With EAM (force field), we obtain for purple plague (AuAl$_{2}$) [No. 225] (+1.5% shear strain between [001] and [110]) an energy relative to the unstrained cell of -0.502 meV/atom and a shear stress of -0.538 GPa.
With HLE17, we obtain for InAl$_{5}$P$_{2}$As$_{4}$ [No. 156] (-1.5% biaxial strain in the (0001) plane) a hole mass (harmonic mean over directions) of 0.334 m_e and a median energy of the optical transitions of 5.157 eV.
With DFT-LDA, we obtain for simple cubic arsenic a density of states within about 0.2 eV of the Fermi level of 0.422 states/eV per atom and a mean Fermi velocity of 16.51 10⁵ m/s.
Calculations on IrCu$_{2}$Ni [No. 139] (-0.8% biaxial strain in the (100) plane) with PET-OMat-S (machine-learned potential) yield a volume of 12.3 Å³/atom.
Calculations on Nb$_{11}$Mo [No. 71] with PET-MAD-S 1.6 (machine-learned potential) yield a bulk modulus of 112 GPa.
Calculations on CuV3O8 [C2/m] (+0.5% biaxial strain in the (010) plane) with DFT (PBEsol) (remark: doubtful) yield an energy relative to the unstrained cell of 0.139 meV/atom.
Calculations on CsLi$_{2}$Cl$_{3}$ [No. 115] with r2SCAN meta-GGA yield an elastic constant C33 of 28.20 GPa, an elastic constant C44 of 15.78 GPa, a Poisson's ratio (Hill average) of 0.290, a longitudinal speed of sound in a polycrystal of 3.705 km/s, a transverse speed of sound in a polycrystal of 2.014 km/s and an elastic Debye temperature of 227.8 K.
Calculations on AuCu$_{2}$Li [No. 119] with PET-MAD-S 1.6 (machine-learned potential) yield a volume of 13.2 Å³/atom.
Calculations on Nb$_{3}$Ni$_{4}$ [No. 139] (-0.75% biaxial strain in the (110) plane) with r2SCAN meta-GGA yield a density of states within about 0.2 eV of the Fermi level of 0.606 states/eV per atom, an energy relative to the unstrained cell of 2.027 meV/atom and a mean in-plane stress, positive in tension of -2.796 GPa.
Calculations on IrCo$_{3}$ [No. 221] with r2SCAN meta-GGA yield a volume of 12.1 Å³/atom.
With r²SCAN+D3(BJ)-ATM, we obtain for Ag$_{4}$Au$_{4}$Al [No. 8] (+2% biaxial strain in the (001) plane) a volume of 17.1 Å³/atom.
Calculations on Y2ZrIr3 [P4/mmm] with r2SCAN meta-GGA yield a formation energy of -0.94 eV/atom.
With DFT (PBEsol), we obtain for Sr$_{2}$LuO$_{3}$F [No. 129] a calculated band gap of 2.70 eV.
With HSE06 hybrid DFT, we obtain for HfZr$_{2}$CrN$_{4}$ [No. 5] (on the lattice of HfZr2TiN4) a magnetic moment of 0.37 μB/atom.
Calculations on tribromofluoromethane [No. 62] with DFT-LDA (remark: without LO-TO splitting) yield a highest zone-center phonon of 1034 cm-1.
With r2SCAN meta-GGA, we obtain for Ag2ScTlS4 [I-4] a formation energy of -0.75 eV/atom.
With MACE-MPA-0 (machine-learned potential), we obtain for AuAlGeSe$_{4}$ [No. 82] (remark: without LO-TO splitting) a highest zone-center phonon of 317 cm-1.
With DFT (PBEsol), we obtain for B2 MgLa [No. 221] a density of states within about 0.2 eV of the Fermi level of 0.982 states/eV per atom, a mean Fermi velocity of 3.738 10⁵ m/s, a shear modulus (Hill average) of 20.97 GPa, a Young's modulus (Hill average) of 52.91 GPa, an elastic constant C11 of 47.81 GPa and an elastic constant C12 of 31.53 GPa.
With r²SCAN+D3(BJ)+SOC, we obtain for Au$_{5}$Zn$_{3}$ [No. 123] (at 10 GPa) a density of states within about 0.2 eV of the Fermi level of 0.217 states/eV per atom.
Calculations on C$_{2}$H$_{4}$P$_{4}$ [No. 9] with rVV10 yield a density of 1.560 g/cm³, a mean distance to the nearest neighbour of 1.472 Å, a lattice constant a of 5.986 Å, a lattice constant b of 14.32 Å, a lattice constant c of 7.665 Å and a β of the conventional cell of 100.0 °.
With r2SCAN meta-GGA, we obtain for CdHg$_{3}$S$_{3}$Se [No. 38] (remark: doubtful) a formation energy of -0.34 eV/atom.
With SG4, we obtain for Ag$_{2}$ZnSiS$_{2}$Te$_{2}$ [No. 6] (remark: doubtful: it includes the strain energy of another functional's geometry) a formation energy of -0.19 eV/atom.
Calculations on HfZrIr$_{2}$Co$_{2}$In$_{2}$ [No. 115] (-0.8% biaxial strain in the (001) plane) with HSE03 yield a density of states within about 0.2 eV of the Fermi level of 0.275 states/eV per atom, a spin polarisation near the Fermi level of 79.99 % and a largest spin moment on one atom of 1.622 μB.
With DFT (PBEsol), we obtain for CsCl-type cesium bromide (remark: doubtful) a hole mass (harmonic mean over directions) of 1.029 m_e.
With HSE06 hybrid DFT, we obtain for MgCs$_{2}$SiTeSe$_{3}$ [No. 8] (remark: doubtful: it includes the strain energy of another functional's geometry) a formation energy of -1.05 eV/atom.
Calculations on Mn$_{2}$Co$_{3}$Si [No. 164] with PBEsol+DMFT yield a calculated band gap of 0.00 eV.
With PBEsol+DMFT, we obtain for NiZnAs [F-43m] a largest lasting moment of a d shell in the paramagnet of 0.043 μB, a largest instantaneous moment of a d shell of 0.944 μB and a mass enhancement of the quasiparticles of 1.153.
Calculations on MgZn$_{2}$Se$_{3}$ [No. 119] with SevenNet-l3i5 (machine-learned potential) yield a formation energy of -0.89 eV/atom.
With HSE06@PBE, we obtain for HfWO$_{5}$ [No. 12] (+1% uniaxial strain along [001]) a calculated smallest direct gap of 4.049 eV.
With HSE12s, we obtain for MnPd$_{4}$Au [No. 2] a magnetic moment of 0.00 μB/atom.
Calculations on SrPtCuGa$_{2}$ [No. 129] (+0.5% biaxial strain in the (001) plane) with r2SCAN meta-GGA (remark: doubtful) yield a density of states within about 0.2 eV of the Fermi level of 0.464 states/eV per atom.
With HSE06 hybrid DFT, we obtain for Hf$_{2}$Mn [No. 139] an elastic constant C13 of 67.29 GPa, an elastic constant C33 of 224.4 GPa, an elastic constant C44 of 72.47 GPa, a Poisson's ratio (Hill average) of 0.262, a longitudinal speed of sound in a polycrystal of 4.247 km/s and a transverse speed of sound in a polycrystal of 2.412 km/s.